Simulation summary

Task: estimate the PBE+D3(BJ) result for trigonal Al3PAs2 [P3m1] (+2.4% biaxial strain in the (0001) plane).
Answer: strain energy 12.88 meV per atom and average in-plane stress (tensile positive) 3.809 GPa

Task: estimate the WC result for rhombohedral Li8PbO6 (lithium lead oxide) [R-3] (+0.8% uniaxial strain along [0001]).
Answer: strain energy 0.231 meV per atom and applied uniaxial stress (σ > 0 for tension) 1.015 GPa

Task: estimate the PET-MAD-S 1.6 (machine-learned potential) result for tetragonal PbTiO3 (-3.6% biaxial strain in the (110) plane, other dimensions held) (remark: doubtful: it relaxed to a cell whose proportions differ from the given one's by over 8%).
Answer: strain energy 24.86 meV per atom and average in-plane stress (tensile positive) -9.351 GPa

Task: estimate the DFT-r2SCAN result for tetragonal SnGeC14 [P-4m2] (+1% biaxial strain in the (001) plane).
Answer: strain energy 3.101 meV per atom and average in-plane stress (tensile positive) 6.572 GPa

Q: What does DFT-r2SCAN give for cubic Cs2RbBiF6 (cesium rubidium bismuth fluoride) [Fm-3m] (-0.8% biaxial strain in the (001) plane)?
A: The strain energy is 1.181 meV per atom and the average in-plane stress (tensile positive) is -0.658 GPa.

Q: What does GFN1-xTB (tight binding) give for Ru3IrO8 [C2/m] (+0.75% biaxial strain in the (001) plane)?
A: The strain energy is 0.869 meV per atom and the average in-plane stress (tensile positive) is 1.742 GPa.

Q: What does SevenNet-0 (machine-learned potential) give for orthorhombic Pb3CdS4 (lead cadmium sulfide) [Pmmm] (+2% biaxial strain in the (001) plane, other dimensions held)?
A: The strain energy is 7.465 meV per atom and the average in-plane stress (tensile positive) is 2.248 GPa.

Task: estimate the GFN1-xTB (tight binding) result for hexagonal-diamond Ge [P63/mmc] (+2.4% biaxial strain in the (0001) plane).
Answer: strain energy 11.74 meV per atom and average in-plane stress (tensile positive) 2.999 GPa

Q: What does DFT-PBE give for cubic BaF2 [Fm-3m] (-2% biaxial strain in the (110) plane)?
A: The strain energy is 5.449 meV per atom and the average in-plane stress (tensile positive) is -1.915 GPa.

Task: estimate the DFT-r2SCAN result for tetragonal Zn3S2Te [I-4m2] (-1.5% biaxial strain in the (001) plane).
Answer: strain energy 2.749 meV per atom and average in-plane stress (tensile positive) -1.339 GPa

Q: What does MACE-MPA-0 (machine-learned potential) give for ThCr2Si2-type BaNi2As2 (+2.4% uniaxial strain along [110], other dimensions held)?
A: The strain energy is 2.855 meV per atom and the applied uniaxial stress (σ > 0 for tension) is 1.843 GPa.

Task: estimate the PET-OMat-S (machine-learned potential) result for tetragonal Pb2FeNbO6 (lead iron niobium oxide) [P4/mmm] (+1.6% uniaxial strain along [001], other dimensions held).
Answer: strain energy 2.335 meV per atom and applied uniaxial stress (σ > 0 for tension) 3.434 GPa

Q: What does PET-MAD-S 1.6 (machine-learned potential) give for Zn2SSe [P-4m2] (+1.5% biaxial strain in the (100) plane)?
A: The strain energy is 3.821 meV per atom and the average in-plane stress (tensile positive) is 1.904 GPa.

Task: estimate the PET-OMat-S (machine-learned potential) result for trigonal InGaAlP3 (indium gallium aluminum phosphide) [P3m1] (+2% biaxial strain in the (0001) plane, other dimensions held).
Answer: strain energy 9.222 meV per atom and average in-plane stress (tensile positive) 3.123 GPa

Q: What does PET-OMat-S (machine-learned potential) give for hexagonal intermetallic NbMoCo6 [P-6m2] (-2.4% uniaxial strain along [11-20])?
A: The strain energy is 6.948 meV per atom and the applied uniaxial stress (σ > 0 for tension) is -8.036 GPa.

Q: What does MACE-MPA-0 (machine-learned potential) give for rhombohedral ScGa2AlO6 (scandium gallium aluminum oxide) [R3] (+1% uniaxial strain along [11-20], other dimensions held)?
A: The strain energy is 1.085 meV per atom and the applied uniaxial stress (σ > 0 for tension) is 3.395 GPa.

Q: What does PET-OMAD-S (machine-learned potential) give for monoclinic GeSiO4 [P21/c] (+1% uniaxial strain along [100])?
A: The strain energy is 0.849 meV per atom and the applied uniaxial stress (σ > 0 for tension) is 3.184 GPa.

Q: What does DFT (LDA) give for tetragonal PbSnSSe [P4/mmm] (-1% uniaxial strain along [110])?
A: The strain energy is 1.341 meV per atom and the applied uniaxial stress (σ > 0 for tension) is -1.652 GPa.

Task: estimate the AM05 result for CsCl-type MgPd [Pm-3m] (+3% uniaxial strain along [001]) (remark: doubtful).
Answer: strain energy -1.870 meV per atom

Task: estimate the Stillinger-Weber (force field) result for a freestanding sheet of W3S4Se2 (+3% uniaxial strain along a shortest lattice vector, other dimensions held).
Answer: strain energy 9.999 meV per atom and in-plane uniaxial stress (+ tensile, − compressive) 3.550 N/m

Q: What does SevenNet-0 (machine-learned potential) give for orthorhombic Si4C3Ge [Amm2] (+2.4% uniaxial strain along [010])?
A: The strain energy is 3.854 meV per atom and the applied uniaxial stress (σ > 0 for tension) is 4.028 GPa.

Q: What does PET-OMat-S (machine-learned potential) give for V2Al [P42/mnm] (-1.2% biaxial strain in the (001) plane)?
A: The strain energy is 3.111 meV per atom and the average in-plane stress (tensile positive) is -2.960 GPa.

Task: estimate the PET-MAD-S 1.6 (machine-learned potential) result for monoclinic Pb2CGe [Cm] (-1% biaxial strain in the (100) plane).
Answer: strain energy 1.240 meV per atom and average in-plane stress (tensile positive) -0.818 GPa

Task: estimate the RPBE result for cubic Mg3ZnO4 (magnesium zinc oxide) [Pm-3m] (+2.4% uniaxial strain along [111]).
Answer: strain energy 4.923 meV per atom and applied uniaxial stress (σ > 0 for tension) 6.742 GPa

Task: estimate the MACE-MPA-0 (machine-learned potential) result for monoclinic MgCdZnO3 (magnesium cadmium zinc oxide) [Cm] (+0.5% biaxial strain in the (001) plane).
Answer: strain energy 0.265 meV per atom and average in-plane stress (tensile positive) 0.616 GPa

Q: What does DFT-PBEsol give for monoclinic InGaAl4N6 (indium gallium aluminum nitride) [Cm] (-2.25% uniaxial strain along [010], other dimensions held)?
A: The strain energy is 6.383 meV per atom and the applied uniaxial stress (σ > 0 for tension) is -7.924 GPa.

Task: estimate the DFT-PBEsol result for epsilon-FeSi [P213] (-4.5% uniaxial strain along [111]).
Answer: strain energy 29.74 meV per atom and applied uniaxial stress (σ > 0 for tension) -20.05 GPa

Task: estimate the PET-MAD-S 1.6 (machine-learned potential) result for cubic SrTiO3 [Pm-3m] (-2% uniaxial strain along [110]).
Answer: strain energy 4.322 meV per atom and applied uniaxial stress (σ > 0 for tension) -5.861 GPa

Q: What does SevenNet-0 (machine-learned potential) give for tetragonal CdZnTe2 (cadmium zinc telluride) [P-4m2] (-3% biaxial strain in the (001) plane, other dimensions held)?
A: The strain energy is 15.52 meV per atom and the average in-plane stress (tensile positive) is -2.759 GPa.

Q: What does MACE-MPA-0 (machine-learned potential) give for tetragonal HfZr2TiO8 (hafnium zirconium titanium oxide) [I-42m] (-3% biaxial strain in the (110) plane, other dimensions held)?
A: The strain energy is 24.16 meV per atom and the average in-plane stress (tensile positive) is -12.17 GPa.

Task: estimate the DFT (LDA) result for tetragonal SrCuNiAs2 (strontium copper nickel arsenide) [I-4m2] (-3% uniaxial strain along [100]) (remark: doubtful: it includes the strain energy of another functional's geometry).
Answer: strain energy 0.800 meV per atom

Task: estimate the PET-OMat-S (machine-learned potential) result for orthorhombic Co3NiSi8 (cobalt nickel silicide) [Pmmm] (+3% uniaxial strain along [100]).
Answer: strain energy 6.056 meV per atom and applied uniaxial stress (σ > 0 for tension) 5.214 GPa